DFT results

BaCuBi2 (Cmcm) by r²SCAN+rVV10 → barium 5d density of states at the Fermi energy per eV per barium atom 0.22, copper 3d density of states at the Fermi energy per eV per copper atom 0.11, bismuth 6s density of states at the Fermi energy per eV per bismuth atom 0.036, bismuth 6p density of states at the Fermi energy per eV per bismuth atom 0.43
PbCu3V2O8Cl2 (Ibam) by r2SCAN meta-GGA → bulk modulus K 92 GPa